First-principles data

Compound  Space group  System  Functional  Calculated band gap [eV]
C18H14O2Se2  P-1, triclinic  -  r2SCAN+rVV10+SOC  0.74
Hg2Zn5S5Se2  R3m  +1.6% biaxial strain in the (0001) plane  r2SCAN  1.09
MnFe3PtNi3  Imm2, orthorhombic  +1% biaxial strain in the (001) plane  vdW-DF2  0.00
NiCr2TiO6  R3, rhombohedral  -  PBEsol  0.62
PdCrSe4  P2/m, monoclinic  spins alternating (001) planes  mBEEF  0.00
B1 TaC  -  -  PBEsol  0.00
PdPt2Sb2  R-3m  +1% uniaxial strain along [11-20]  SG4  0.00
PdSBr  C2/m, monoclinic  +3% biaxial strain in the (001) plane  HSE12  1.68
InSc3N4  Imm2  on the lattice of GaSc3N4  HSE12s  2.80
Lu2Ge2O7  P43212, tetragonal  -  HSE06  5.67
Rb2Sn2AsBi  P3m1, trigonal  -  HSE06  0.26
C6H14P4O4Te2  P-1  +1.2% biaxial strain in the (001) plane  optB88-vdW  0.60